DFT results

Calculations on gaseous i-C3F7 (name: heptafluoroisopropyl radical) with ωB97X-D3(BJ) yield a minimum C atomic spin population (Hirshfeld) of 0.06 and a most positive spin population of an individual carbon atom from Hirshfeld analysis of 0.65. Calculations on gaseous C2F3Br⁺ (doublet, cation of: bromotrifluoroethylene) with ωB97X-D3(BJ) yield a minimum C atomic spin population (Hirshfeld) of 0.27, a most positive spin population of an individual carbon atom from Hirshfeld analysis of 0.28 and a spin population (Hirshfeld) of the bromine atom of 0.21. With ωB97X-D3(BJ), we obtain for gaseous C2F5CN⁺ (doublet, much stretched, cation of: pentafluoropropionitrile) (remark: DFT may falsely share the charge between the ion's pieces) a minimum C atomic spin population (Hirshfeld) of 0.00, a most positive spin population of an individual carbon atom from Hirshfeld analysis of 0.24 and a spin population (Hirshfeld) of the nitrogen atom of 0.15. Calculations on gaseous c-C3F6⁺ (doublet, rearranged, cation of: hexafluorocyclopropane) with ωB97X-D3(BJ) yield a minimum C atomic spin population (Hirshfeld) of 0.06 and a most positive spin population of an individual carbon atom from Hirshfeld analysis of 0.30.